compound, symmetry, case, theory, remark, result
the reaction SiBrI* → SiBr* + I* on Si/Ti-terminated C54-TiSi2(131) (axes a < b < c), -, -, harmonic transition-state theory on r2SCAN+rVV10//rev-vdW-DF2, the same calculation in rev-vdW-DF2 missed its lab check on barriers; a bond is so stretched that an adsorbate may be little more than its pieces; the saddle has no imaginary mode on a rigid slab; further bonds break past the saddle, log10 of the forward rate constant in s⁻¹ at 200 °C 7.5; log10 of the forward rate constant in s⁻¹ at 300 °C 8.7; log10 of the forward rate constant in s⁻¹ at 400 °C 9.5
Pca21-phase Hf0.5Zr0.5O2 doped with 6.25% Al and 3.12% Ti (cation-site basis) and containing 1.56% compensating O vacancies (O-site basis), -, "mechanically free, single Zr15Hf14Al2TiO63 SQS, monodomain, long axis as 1, polarization as 3, sign of P taken from the fluorite reference", r2SCAN+rVV10, not checked against measurements, elastic constant C11 309 GPa; elastic constant C22 393 GPa; elastic constant C33 393 GPa; elastic constant C23 133 GPa; elastic constant C13 93 GPa; elastic constant C12 128 GPa
MoTe2, P63/mmc, "cleavage on the (0001) plane, 2H polytype, cut between atomic planes 3.52 Å apart, with Te outermost on both sides", r2SCAN+rVV10, on a k-mesh that may miss the band edges, calculated band-gap energy at an unrelaxed cleavage opening of 0.15 Å 0.96 eV; calculated band-gap energy at an unrelaxed cleavage opening of 0.3 Å 0.97 eV; calculated band-gap energy at an unrelaxed cleavage opening of 0.45 Å 0.98 eV; calculated band-gap energy at an unrelaxed cleavage opening of 0.6 Å 0.99 eV; calculated band-gap energy at an unrelaxed cleavage opening of 0.74 Å 0.99 eV; calculated band-gap energy at an unrelaxed cleavage opening of 0.8 Å 1.00 eV
rutile (titania), -, "F-for-O substitution next to a F-for-O substitution (F_O–F_O), charge 0, spin 1, about C2 symmetry, nucleus: O with 3 Ti at 1.86 to 2.03 Å, 2.03 Å from the atom with the most spin, mean of 2 alike", PBEsol on HSE06 geometries, -, ¹⁷O A_iso 1.79 MHz; anisotropic part b of the ¹⁷O hyperfine interaction (A∥ = a_iso + 2b) -0.85 MHz; Voronoi spin population of the atom 0.011 electrons
germanium (Ge), -, "substitutional B dopant next to a substitutional S dopant (B_Ge–S_Ge), at the measured lattice, charge 0, spin 1/2, about Cs symmetry, nucleus: B with 1 S at 2.01 Å and 3 Ge at 2.13 to 2.18 Å, part of the defect, 4.16 Å from the atom with the most spin", HSE06, in a test radical the isotropic part was over 25% off the all-electron value, A(¹¹B) principal value (smallest in magnitude) 0.85 MHz; principal ¹¹B hyperfine coupling constant with the second-largest absolute value -2.14 MHz; ¹¹B hyperfine tensor eigenvalue of largest magnitude -2.32 MHz; core polarisation term of the ¹¹B isotropic HFCC -0.79 MHz
amorphous oxide of In and Zn in the atomic ratio 1:3, -, "O atom (bonded to 4 Zn at 1.93 to 2.07 Å) (the higher in coupling of 2 such), defect-free quenched configuration #5", r2SCAN with semicore states, such values missed their lab check; a learned potential made the glass, nuclear quadrupole coupling constant C_Q of ¹⁷O 1.97 MHz
alpha-Al2O3, R-3c, "Hf on Al's site next to Mg on Al's site, charge -1, spin 1/2, about C3 symmetry, nucleus: Mg with 6 O at 1.96 to 2.13 Å, part of the defect, 2.78 Å from the atom with the most spin", PBEsol on HSE06 geometries, -, ²⁵Mg quadrupolar coupling constant C_Q 3.81 MHz; Voronoi spin population of the atom 0.014 electrons
"GaSe-type Ga2SeTe bilayer (upper layer Te-Ga-Ga-Se, lower layer Se-Ga-Ga-Te, from the bottom) sliding from AbbA BccB to AbbA CaaC stacking", -, "bottom-up stacking notation, uppercase anions", optB86b-vdW, not checked against measurements; sensitive to the choice of valence shells, interlayer binding energy per unit area 19.04 meV Å⁻²; activation energy for interlayer sliding 17.86 meV per unit cell; area-normalized sliding barrier 1.332 meV Å⁻²; interlayer shear strength 296 MPa